First-principles data

When an Al15Ba2Mg2(01-12) slab in R-3m is calculated with r²SCAN, the vacuum work function is 3.57 eV.